HSE06 hybrid DFT predicts that Cu substituting for Ti in L12 TiAl3 (Pm-3m) (1 in 8) has a density of states within about 0.4 eV of the Fermi level of 0.378 states/eV per atom.

vdW-DF2 predicts that As(Ge) (next to 5 Ge, 2 Mo and 3 Ti) in orthorhombic TiMo2Ge6 (C222) (1 in 24) has a density of states within about 0.4 eV of the Fermi level of 0.434 states/eV per atom.

r2SCAN meta-GGA predicts that neutral V(Se) in a sheet of Ta2MoS5Se (36-atom cell) has a density of states within about 0.4 eV of the Fermi level of 0.432 states/eV per atom.

HSE06 hybrid DFT predicts that cubic La2IrPd (Fm-3m) has a density of states within about 0.4 eV of the Fermi level of 0.488 states/eV per atom.

DFT (PBEsol) predicts that tetragonal Ti3Ta2NbRu6 (P4mm) has a density of states within about 0.4 eV of the Fermi level of 1.009 states/eV per atom.

AM05 gives Ni(Mn) in tetragonal CaMn4Al8 (I4/mmm) (25% Ni) a density of states within about 0.4 eV of the Fermi level of 0.728 states/eV per atom, a spin polarisation near the Fermi level of -21.92 %, a net spin moment of the cell of 6.249 μB and a largest spin moment on one atom of 2.137 μB.

DFT (PBEsol) gives Ag(Mn) (11-fold site) in hexagonal Mn2Ge (P6_3/mmc) (8.33% Ag) a density of states within about 0.4 eV of the Fermi level of 0.868 states/eV per atom, a spin polarisation near the Fermi level of -8.71 %, a net spin moment of the cell of 21.69 μB and a largest spin moment on one atom of 2.051 μB.

r2SCAN+rVV10 predicts that Mo2AsP (P-6m2) has a density of states within about 0.4 eV of the Fermi level of 0.420 states/eV per atom.

vdW-DF2 gives neutral Mg(Al) in rhombohedral Mg2Au4AgAl (R-3m) (32-atom cell) a density of states within about 0.4 eV of the Fermi level of 0.263 states/eV per atom.

HSE06 hybrid DFT predicts that neutral V(Mg) (8-fold site) in triclinic Mg10LaPd2 (P-1) (26-atom cell) has a density of states within about 0.4 eV of the Fermi level of 0.426 states/eV per atom.

DFT (PBEsol) gives Cu substituting for Mn in MnAgAl2 (P4/mmm) (1 in 8) a density of states within about 0.4 eV of the Fermi level of 0.516 states/eV per atom, a spin polarisation near the Fermi level of -30.09 %, a net spin moment of the cell of 12.58 μB and a largest spin moment on one atom of 2.065 μB.

DFT (PBEsol) gives Si(Ga) in trigonal Co2Ga2Sn (P-3m1) (25% Si) a density of states within about 0.4 eV of the Fermi level of 0.598 states/eV per atom.

HSEsol gives hexagonal YAuSi (P6_3/mmc) a density of states within about 0.4 eV of the Fermi level of 0.330 states/eV per atom.

DFT-LDA gives S(Te) in rhombohedral La2PTe (R-3m) (1 in 7) a density of states within about 0.4 eV of the Fermi level of 0.382 states/eV per atom.

PBEsol+SOC predicts that tetragonal EuGa2Al2 (I4/mmm) has a density of states within about 0.4 eV of the Fermi level of 0.889 states/eV per atom, a largest spin moment on one atom of 6.493 μB and a largest orbital moment on one atom, in size of 0.276 μB.

DFT (PBEsol) predicts that Co(Fe) in cubic FeIr3 (Pm-3m) (1 in 8) (remark: doubtful: the cells may be in different spin or electronic states, so their differences needn't come from the stated change) has a density of states within about 0.4 eV of the Fermi level of 1.142 states/eV per atom, a spin polarisation near the Fermi level of 11.02 %, a net spin moment of the cell of 7.109 μB and a largest spin moment on one atom of 2.418 μB.

DFT (PBEsol) predicts that TaV7Cr2Mn2 (I4mm) has a density of states within about 0.4 eV of the Fermi level of 0.883 states/eV per atom and an energy of mixing from V4CrMn and Ta4CrMn in the P4/mmm structure of 19.89 meV/atom.

r2SCAN meta-GGA gives monoclinic Fe11RuSi2 (Pm) (middle pair) a density of states within about 0.4 eV of the Fermi level of 0.593 states/eV per atom, a spin polarisation near the Fermi level of -35.17 %, a net spin moment of the cell of 57.41 μB, a largest spin moment on one atom of 2.768 μB and an interaction energy of the pair (negative for attraction) of -0.028 eV.

r2SCAN+D3(BJ) predicts that Ge substituting for In in PtInF6 (C2/m) (1 in 4) has a density of states within about 0.4 eV of the Fermi level of 0.357 states/eV per atom.

DFT (PBEsol) gives Cl(N) (site 1 of 2) in hexagonal Ti4AuN3 (P6_3/mmc) (4.17% Cl) a density of states within about 0.4 eV of the Fermi level of 0.471 states/eV per atom.

r2SCAN+SOC predicts that Ca(Y) in CrB-type yttrium monosilicide (1 in 16) has a density of states within about 0.4 eV of the Fermi level of 0.493 states/eV per atom.

HISS predicts that orthorhombic NbCoB2 (Pnma) has a density of states within about 0.4 eV of the Fermi level of 0.286 states/eV per atom.

r2SCAN meta-GGA gives Nb(Ta) in a sheet of Hf2TaSSe5 (1 in 5) (remark: doubtful: the cells may differ in a second way, such as a distortion that only some of them made, so their differences needn't come from the stated change) a density of states within about 0.4 eV of the Fermi level of 0.296 states/eV per atom.

v2-sregTM gives hexagonal Ti4ZnInN2 (P-6m2) a density of states within about 0.4 eV of the Fermi level of 0.469 states/eV per atom.

DFT-LDA gives SrPbCuO2F2 (Cmcm) a density of states within about 0.4 eV of the Fermi level of 0.229 states/eV per atom.

HSE06 hybrid DFT predicts that Fe substituting for Cr in Cr6AlP (Pm-3) (1 in 24) has a density of states within about 0.4 eV of the Fermi level of 0.484 states/eV per atom.

r2SCAN+D3(BJ)-ATM gives monoclinic Ag9Cu3Sn4 (Pm) (remark: doubtful: the k-mesh, or the interpolation on it, may be too coarse) a density of states within about 0.4 eV of the Fermi level of 0.274 states/eV per atom.

DFT (PBEsol) gives Na(Ti) in B11 TiAu (P4/nmm) (12.5% Na) a density of states within about 0.4 eV of the Fermi level of 0.857 states/eV per atom.

r2SCAN+D3(BJ) predicts that F(N) (6-fold site) in h-ditungsten trinitride (4.17% F) has a density of states within about 0.4 eV of the Fermi level of 0.332 states/eV per atom.

HSE06 hybrid DFT gives Pb substituting for Sn in YRh2Sn (P4/mmm) (1 in 8) a density of states within about 0.4 eV of the Fermi level of 0.472 states/eV per atom.

r2SCAN+SOC predicts that Sn(Zn) in tetragonal PtCu6Zn (P4/mmm) (1 in 4) has a density of states within about 0.4 eV of the Fermi level of 0.286 states/eV per atom.

SOGGA predicts that neutral N(i) in rhombohedral Pt2PdSi4 (R-3m) (28-atom cell) has a density of states within about 0.4 eV of the Fermi level of 0.329 states/eV per atom.